Simulation summary

r2SCAN+U predicts that monoclinic Mn3FeNb8O24 [P2] has a DOS effective mass md* of the conduction band of 7.3 m_0, an effective DOS Nc (T = 300 K) of 5e+20 per cm³, an energy difference from the first conduction band to the next with the same spin of 0.00 eV, an exchange splitting between the conduction band minima of the two spin channels of 0.04 eV, a hole DOS mass mdh of 12 m_0 and a Nv at room temperature of 9.8e+20 per cm³.